Calculations on the Ga_Si–In_Si complex in Si (charge -1, spin 1/2, about C3v symmetry, nucleus: Si with 4 Si at 2.35 to 2.36 Å, 5.78 Å from the atom with the most spin, mean of 3 alike) with DD-PBE0 on HSE06 geometries yield a net spin on the atom (in its Voronoi cell) of 0.015 electrons.